DFT results

GGA-PBEsol run on TiCo6P4 (P-6m2), chlorine-for-phosphorus substitution (6-fold site), 1/12 substitution finished: N(E) within ~0.4 eV of E_F = 0.852 states/eV per atom